Computed values

* clean TiN(100) slab, surface Ti atom (bonded to 5 N, and to N of the adsorbate; level with the adsorbate-free surface's top heavy atom; one of 2 alike) beside intact adsorbed benzotriazole, coverage 0.86 × 10¹⁴ cm⁻²: r²SCAN+rVV10 shortest bond length Ti-N 2.12 Å, longest bond length Ti-N 2.14 Å, bond length Ti-N (to the adsorbate) 2.18 Å